First-principles data

Formula	Symmetry	Functional	Result
Ba2Cd	I4/mmm	DFT-PBEsol	ΔE_f -0.23 eV atom⁻¹
Fe5GaAl4	P4/mmm	hybrid DFT (HSE06)	density of states within about 0.2 eV of the Fermi energy 0.323 states/eV per atom; spin polarization near E_F -43.73 %; largest on-site spin moment 2.482 Bohr magnetons